Computed values

| Formula | Space group | Theory | Result |
|---|---|---|---|
| AlMnFrF$_{6}$ | #74 | r2SCAN+U | nearest neighbours (Al–F) 1.80 Å; nearest neighbours (Mn–F) 2.08 Å; nearest neighbours (Fr–F) 3.08 Å |
| NiGaAlO4 | Imma | r2SCAN+U | nearest neighbours (Ga–O) 1.85 Å; nearest neighbours (Al–O) 1.88 Å; nearest neighbours (Ni–O) 2.02 Å |
| U$_{2}$MnTl$_{2}$Se$_{6}$ | #12 | r2SCAN+rVV10 | nearest neighbours (Mn–Se) 2.73 Å; nearest neighbours (U–Se) 2.82 Å; nearest neighbours (Tl–Se) 3.27 Å |
| Os$_{3}$LuB$_{2}$ | #191 | r2SCAN | nearest neighbours (Os–B) 2.19 Å; nearest neighbours (Lu–Lu) 3.01 Å |
| PaY$_{2}$Na$_{3}$Se$_{6}$ | #12 | r2SCAN+rVV10 | nearest neighbours (Y–Se) 2.88 Å; nearest neighbours (Pa–Se) 2.90 Å; nearest neighbours (Na–Se) 2.98 Å |
| MgCuF$_{5}$ | #15 | r2SCAN | nearest neighbours (Cu–F) 1.85 Å; nearest neighbours (Mg–F) 1.91 Å |
| Ba2PdPtZn6 | Fm-3m | r2SCAN | nearest neighbours (Pd–Zn) 2.44 Å; nearest neighbours (Pt–Zn) 2.45 Å; nearest neighbours (Ba–Zn) 3.46 Å |
| C$_{9}$H$_{3}$BCl$_{4}$F$_{2}$N$_{2}$ | #2 | r2SCAN+rVV10 | nearest neighbours (C–H) 1.08 Å; nearest neighbours (C–N) 1.34 Å; nearest neighbours (B–F) 1.38 Å; nearest neighbours (C–C) 1.38 Å; nearest neighbours (C–Cl) 1.68 Å |